Mo atom inserted into amorphous SrTiO3, in the +4 charge state, mean over the most stable site of each cell by r²SCAN (remark: this method missed its lab check; a learned potential made the glass) → nearest-neighbour distance from Mo 1.91 angstrom